formula  symmetry  system  theory  result
hexagonal CaNi3Si2  P6/mmm  Zr_Ca defect, substituted fraction x = 1/6  DFT (r2SCAN)  unit cell dimension a 5.152 Å; lattice parameter c 3.561 Å; average nearest-neighbor distance at the 18-coordinate dopant site 3.021 Å; ΔV/V (per-atom volumes) -1.098 %
monoclinic ordered Mg0.125Zn0.875S0.125Se0.875  Cm  -  DFT (r2SCAN)  unit cell dimension a 11.32 Å; unit-cell edge length b 8.008 Å; lattice parameter c 9.813 Å; conventional-cell β 125.2 deg